First-principles data

COOH on acac-precovered Rh(111) (1.9 acac/nm²) (1.57 nm² cell, acac: acetylacetonate) was studied in rev-vdW-DF2, where its closest O(ads)–Rh(surf) contact equals 2.20 Å, its closest C(ads)–Rh(surf) contact equals 1.96 Å, its r<sub>max</sub>(O–C), adsorbate-internal bonds equals 1.32 Å and its O–H bond length in the adsorbate equals 1.01 Å.